DFT results

With DFT-PBEsol, we obtain for a sheet of C (+1% uniaxial strain in its plane, at right angles to a shortest lattice vector) (remark: doubtful: the k-mesh, or the interpolation on it, may be too coarse; without LO-TO splitting) a highest zone-center phonon frequency of 1565 cm⁻¹. Calculations on TiPtSi2 (Pmn21) (on the lattice of HfPtSi2) with rVV10 yield a calculated band gap of 0.00 eV. With DFT-PBEsol, we obtain for orthorhombic SrPbZrTiO6 (Pmm2) a volume of 13.3 Å³ per atom. With PET-OMAD-S (machine-learned potential), we obtain for Be (Fm-3m) a bulk modulus of 134 GPa. As measured, Be (hcp, P63/mmc) has a bulk modulus of 110 GPa.